Simulation summary

Compound & Space group & Case & Theory & Remark & Surface formation energy [J m⁻²] \\
\hline
Ca1 Pt1 Zn2 & Cmcm, No. 63 & (170) surface & r2SCAN & - & 0.91 \\
TlSb & C2/m & (401) surface & r2SCAN & - & 0.20 \\
Bi1 Ge2 La4 & I-42d, No. 122 & (321) surface & r2SCAN & - & 0.87 \\
K2 O7 Si2 Sr2 & P-31m, No. 162 & (20-21) surface & r2SCAN & - & 0.79 \\
O18 Ti11 & P1, No. 1 & (01-1) surface & r2SCAN & - & 1.29 \\
Mn2 Pr1 Si2 & I4/mmm, No. 139 & (105) surface & r2SCAN & - & 1.44 \\
orthorhombic RuTe2 & - & (101) surface & r2SCAN & - & 0.74 \\
Cr1 Gd1 O3 & Pnma, No. 62 & (301) surface & r2SCAN+U & may be polar & 1.82 \\
Be4 Se1 Te3 & P-4m2, No. 115 & (201) surface & r2SCAN+rVV10 & may be polar & 0.71 \\
Ca1 La2 Se4 & I-42d, No. 122 & (100) surface & r2SCAN+rVV10 & may be polar & 1.07 \\
As1 Zn1 & Pbca, No. 61 & (101) surface & r2SCAN & - & 0.58 \\
AgCdAlTe3 & C2221 & (310) surface & r2SCAN & - & 0.31 \\
Cd3 Hg1 Te4 & I-42m, No. 121 & (001) surface & r2SCAN+rVV10 & - & 0.44 \\
Ba1 Ga1 K1 & P-3m1, No. 164 & (0001) surface & PBEsol & - & 0.12 \\
Ca1 Ga3 La1 S7 & Cmm2, No. 35 & (100) surface & r2SCAN+rVV10 & - & 0.82 \\
Ga5 Mn1 V1 & Cmmm, No. 65 & (010) surface & r2SCAN & - & 1.27 \\